Computed values

formula; space group; case; method; remark; shortest Al–Sb bond at the Sb dislocation core [Å]; d_max(Al–Sb) at the Sb core [Å]; homonuclear Sb-Sb bond length, Sb core [Å]
AlSb; F-43m; sessile Lomer edge dislocation, Burgers vector 1/2⟨110⟩, line along ⟨110⟩, glide plane (001), core structure: 5/7 ring, dipole array with cores 22 Å apart; r²SCAN; "not checked against measurements; the crystal between the cell's cores is strongly sheared"; 2.58; 2.88; 2.87